DFT results

Crystal	Symmetry	System	Method	Remark	Result
methylated a-SiO2 representing SiOCH, with surface densities of 2.8 nm⁻² for Si-CH3 and 1.4 nm⁻² for OH	-	reaction O-H* + MoO2Br2 → O-MoOBr2(OH)*, cell footprint 1.45 nm²	ωB97M-V//r2SCAN+rVV10	not checked against measurements; one patch of a glass that a learned potential made; the slab may have a lower form	reaction energy to the adsorbed products, relative to the separated reactants -0.39 eV
hydroxylated α-Al2O3(0001), with 15.3 bridging OH per nm²	-	band of the antisymmetric C-H stretch of CH3 bonded to N (the higher in wavenumber of 2 such; 2 modes per cell) at the reacting site after the step O-H* + SiMe2(NMe2)2 → O-SiMe2(NMe2)* + HNMe2, 1.4 nm² cell	rev-vdW-DF2	not checked against measurements; the product may have lower forms	I_IR per cell (E ⊥ surface) 6.4 km/mol
beta-Si3N4	P63/m, #176	C interstitial defect, charge -1, spin 1/2, about Cs symmetry, nucleus: Si with 4 N at 1.73 to 1.74 Å, 4.8 Å from the atom with the most spin, mean of 2 alike	r2SCAN on HSE06 geometries	-	net unpaired spin inside the atomic Voronoi polyhedron 0.001 electrons
an adlayer of atomic Hf on Hf/N-terminated HfN(100)	-	1.03 nm² cell	rev-vdW-DF2	the program warned about an electronic state	work function Φ at 1.0 nm⁻² 2.84 eV; average QTAIM (Bader) charge per adsorbate at 1.0 nm⁻² 0.20 e; work function Φ at 9.7 nm⁻² 4.16 eV; average QTAIM (Bader) charge per adsorbate at 9.7 nm⁻² 0.23 e; work function Φ at 12.7 nm⁻² 4.15 eV; average QTAIM (Bader) charge per adsorbate at 12.7 nm⁻² 0.13 e
amorphous indium gallium zinc oxide with an atomic ratio of In:Ga:Zn = 10:1:1	-	In atom (neighbours O at 2.17, 2.18, 2.18, 2.23, 2.25 and 2.27 Å; nearest metal In at 3.08 Å; 4.69 Å from the defect) at an O vacancy (charge +1; the missing O was bonded to 3 In; nearest metals In at 2.0 Å, In at 2.2 Å, In at 2.3 Å, In at 3.1 Å and In at 3.6 Å)	LAK on r2SCAN geometries	not checked against measurements; a learned potential made the glass; it may ionize in a larger cell; the isotropic part lacks core polarization; this form is never the stable one in HSE06	¹¹⁵In isotropic hyperfine coupling constant 117 MHz; smallest-magnitude principal value of the ¹¹⁵In hyperfine tensor 115 MHz; A_mid(¹¹⁵In) (hyperfine principal value of intermediate magnitude) 116 MHz; principal ¹¹⁵In hyperfine coupling constant of greatest magnitude 118 MHz
borophosphosilicate glass with a 3:2:14 molar ratio of boron to phosphorus to silicon (model composition Si28B6P4O75)	-	one CH4 molecule	rev-vdW-DF2 on r2SCAN+rVV10 geometries	not checked against measurements; the glass is a bond-switching model	incorporation energy at the lowest-energy site (relative to the isolated gas species, negative if bound, median of 5 supercells) -0.23 eV
amorphous indium gallium zinc oxide with an atomic ratio of In:Ga:Zn = 4:2:3	-	O atom (bonded to 2 In, 1 Ga and 1 Zn at 1.82 to 2.25 Å), no defects, quench #2	LAK on r2SCAN geometries	such values missed their lab check; a learned potential made the glass	¹⁷O quadrupolar coupling constant C_Q -2.44 MHz
attack of the F⁻ ion on SiH(SiH3)2–Cl (a cluster mimicking halogen-etched silicon) with Si–Cl bond cleavage under aqueous conditions	-	plus 3 explicit H2O, etchant conc. 1 M, proceeding associatively	ωB97M-V/C-PCM//B3LYP-D4	this method missed its lab check; rough, as its top isn't a saddle	ΔG‡(25 °C, largest rise from reactants or any earlier minimum) 37.3 kJ/mol; log10(k_Eyring/s⁻¹) per bond at 25 °C with 1 mol/L etchant 6.3